At the r2SCAN meta-GGA level, ScMo6S8 (space group P1) shows an average Bader charge of Sc of 1.84 e, an average Bader charge of Mo of 1.00 e and an average Bader charge of S of -0.98 e.

According to r2SCAN+U, monoclinic Ta2Fe4O9 (space group Cc, monoclinic) has an average Bader charge of Fe of 1.49 e, an average Bader charge of Ta of 2.96 e and an average Bader charge of O of -1.32 e.